wurtzite beryllia, Ru interstitial by r2SCAN meta-GGA (remark: the spin is unsure; a lower state may be missing) → on-site magnetic moment of Ru in the +1 charge state, integrated over the PAW sphere 0.78 Bohr magnetons, on-site magnetic moment of Ru in the -1 charge state, integrated over the PAW sphere 0.72 Bohr magnetons
zinc-blende boron nitride, Ru replacing B by r2SCAN meta-GGA (remark: the spin is unsure) → on-site magnetic moment of Ru in the 0 charge state, integrated over the PAW sphere 0.60 Bohr magnetons, on-site magnetic moment of Ru in the -1 charge state, integrated over the PAW sphere 1.16 Bohr magnetons, on-site magnetic moment of Ru in the -2 charge state, integrated over the PAW sphere 1.67 Bohr magnetons